Simulation summary

Crystal & Space group & Case & Theory & Remark & Result & measured \\
\hline
magnesium oxide & - & (110) facet, 7.4 Å film & DFT (PBEsol) & - & theoretical electronic band gap 1.92 eV & bulk MgO (Fm-3m): band gap = 7.8 eV (direct) \\
tetragonal FeCo2Ni & P4/mmm & - & DFT (PBE) & doubtful: it includes the strain energy of another functional's geometry & enthalpy of formation -0.02 eV/atom & - \\
CdHg2SeTe2 & P3m1 & (11-20) surface, 6.9 Å film & r2SCAN meta-GGA & - & E_vac − E_VBM 5.31 eV & - \\
body-centered cubic Rb & - & potassium on a lattice site, 1 in 32 & r2SCAN meta-GGA & - & energy of substitution 0.02 eV & - \\